First-principles data

La2YLuO6 (P3m1, #156), P3m1-ordered, unlike-pair fraction 10% | SevenNet-0 (machine-learned potential) | energy difference ΔE with respect to the P3m1 arrangement having 20% dissimilar-atom pairs: -6.978 meV per atom
Ir2GaSb (P-6m2, #187) | PET-MAD-S 1.6 (machine-learned potential) | volume: 18 A^3/atom
SnSiO4 (Pnc2) | rigid-ion Morse (force field) (remark: without LO-TO splitting) | highest-frequency Γ mode without LO–TO splitting: 957 cm^-1
Rb2Cd2Cl3I3 (P-4m2) | DFT (PBE) | harmonic average of the effective mass of holes over crystal directions: 0.631 m0
orthorhombic BaH2, [100] axis strained uniaxially by -1.2% | HSE06@PBE | calculated direct band gap: 4.358 eV
ordered Ge0.5Si0.5O2 (P2, #3), [001] axis strained uniaxially by -0.5% | DFT (r2SCAN) | volume: 13 A^3/atom
FeCo2Pd (P2/m, #10) | optB86b-vdW | volume: 12 A^3/atom
ordered Ge0.5Sn0.5O (P4mm, #99) | HSE06@PBE | calculated direct band gap: 2.602 eV